When the Sc-Ir-Ga compound Sc3Ir2Ga in P4/mmm is calculated with HSE06, the Hill shear modulus is 72.18 GPa, the modulus of elasticity (Hill average) is 183.9 GPa, the elastic tensor component C11 is 206.6 GPa, the elastic tensor component C12 is 116.6 GPa, the elastic tensor component C13 is 98.22 GPa and the elastic tensor component C33 is 185.6 GPa.

We ran HSE03 on rhodium aluminide in P4/mmm (using the AgAl cell parameters) and found that its N(E) within ~0.2 eV of E_F is 0.380 states/eV per atom and its average v_F is 8.415 10⁵ m/s.

When silver selenide (AgSe) in C2/m is calculated with optB88-vdW (remark: doubtful: it relaxed to a cell whose proportions differ from the given one's by over 8%), the N(E) within ~0.4 eV of E_F is 0.601 states/eV per atom and the maximum phonon frequency at Γ (simulation cell) is 154.2 cm-1.

When Ti3N4 in C2/m is calculated with AM05 (remark: doubtful: it includes the strain energy of another functional's geometry), the formation energy per atom is -1.7 eV per atom.

When MgGeZn2S2O2 in Pmm2 is calculated with HSE06, the mean S–neighbor distance (4 nearest neighbors) is 2.371 Å.

We ran SevenNet-0 (machine-learned potential) on lanthanum lutetium oxide (LaLu3O6) in R3 and found that its formation energy per atom is -3.6 eV per atom.

We ran PBEsol on Ba2TlSbO6 in I4/m (at 4 GPa) and found that its V/N is 14 A^3/atom.

We ran HISS on Al2PAs in Pmn2_1 and found that its calculated min. direct gap is 2.380 eV.

When Ag2InAlS2Se2 in C2 is calculated with r²SCANh, the V/N is 24 A^3/atom.

When Ta3Nb3As3Sb2P in C2 (pressure: 4 GPa) is calculated with r2SCAN, the d_max from Nb to its first coordination shell is 2.723 Å and the ΔV/V_0 is -2.296 %.

We ran LDA on antifluorite dilithium oxide and found that its min. optical phonon freq. at Γ (imag. as negative) is 475.8 cm-1.

We ran HISS on Cd3Mn3Se4Te2 in P3m1 (remark: not the ground state) and found that its maximum local spin moment is 4.636 Bohr magnetons.

We ran MACE-MPA-0 (machine-learned potential) on magnesium mercury sulfide (MgHgS2) in R-3m (remark: without LO-TO splitting) and found that its highest Γ-point phonon frequency is 385 cm-1.

When iridium indium boride (Ir2In2B) in Immm (pressure: 1.5 GPa) is calculated with TASK, the N(E) within ~0.2 eV of E_F is 0.274 states/eV per atom.

We ran PBEsol on SrSiN2 in I-42d and found that its conduction-band effective mass is 1.03 m_e.

We ran r2SCAN on cesium potassium hydride (CsK3H4) in I4/mmm (pressure: 1.5 GPa) and found that its min. optical phonon freq. at Γ (imag. as negative) is 46.27 cm-1, its average high-frequency dielectric constant is 2.759, its long-wavelength index of refraction (isotropic average) is 1.661 and its birefringence (n_e − n_o) is -0.009.